| Crystal | Symmetry | System | Theory | Remark | ²⁹Si Fermi contact term [MHz] | A_dip(²⁹Si) (A∥ = A_iso + 2A_dip) [MHz] |
|---|---|---|---|---|---|---|
| diamond cubic Si | Fd-3m | interstitial Y, charge +1, spin 1, about C3v symmetry, nucleus: Si with 4 Si at 2.31 to 2.55 Å and 1 Y at 2.57 Å, 2.57 Å from the atom with the most spin, mean of 3 alike | DD-PBE0 on HSE06 geometries | the ground state is unsure; the isotropic part lacks core polarization | -36.8 | -1.31 |